Within PBEsol, Co<sub>2</sub>BiSbO<sub>8</sub> [Immm] is found to have a lowest zone-center optical phonon frequency (negative if imaginary) of -95.07 cm⁻¹.
Within PBEsol, Cu2InAlO4 [P2/m] (at 4.5 GPa) is found to have a lowest zone-center optical phonon frequency (negative if imaginary) of 54.41 cm⁻¹.
MgNbOsAl [F-43m] was studied in PET-OMat-S (machine-learned potential), where its lowest zone-center optical phonon frequency (negative if imaginary) equals 166.2 cm⁻¹.
Within vdW-DF3-opt1, AuAlS<sub>2</sub> [I-42d] is found to have a lowest zone-center optical phonon frequency (negative if imaginary) of -37.73 cm⁻¹.
Ti2WAl [P4/mmm] was studied in optPBE-vdW, where its lowest zone-center optical phonon frequency (negative if imaginary) equals 179.2 cm⁻¹.
TiAgAl [P63/mmc] was studied in HSE06, where its lowest zone-center optical phonon frequency (negative if imaginary) equals 81.71 cm⁻¹.
In<sub>2</sub>GaAlSb<sub>4</sub> [Amm2] (biaxially strained by -0.5% in the (001) plane) was studied in PBEsol, where its lowest zone-center optical phonon frequency (negative if imaginary) equals 31.24 cm⁻¹.
Within PBEsol, MnPt<sub>2</sub>Al [Cmmm] (remark: not the ground state) is found to have a lowest zone-center optical phonon frequency (negative if imaginary) of 32.09 cm⁻¹.